Calculated properties

radium manganese niobium oxide Ra₂MnNbO₆ (I4/mmm) | r²SCAN+SOC | anisotropy constant K: 0.80 MJ/m³ | magnetic anisotropy energy (MAE): 0.70 meV per magnetic atom